Simulation summary

[r²SCAN+rVV10 shifted to the HSE06 gap] Br₈Hg₃K₂ (space group C2/m): refractive index at long wavelengths = 1.89, electronic permittivity = 3.57, refractive index at 589 nm = 1.96, birefringence at long wavelengths = 0.235, birefringence at 589 nm = 0.266, Abbe number = 17